DFT results

1. amorphous In-Ga-Zn-O (In:Ga:Zn = 1:1:2), metal atom (of those within 4 Å) whose 1s level changes most at an O vacancy (charge +2): LAK ΔSCF on r2SCAN geometries (remark: not checked against measurements; a learned potential made the glass; most sites include a lasting rearrangement of the glass) 1σ width of the In 3d core-level shift (CLS) distribution for the 7 sites where that species is In 0.45 eV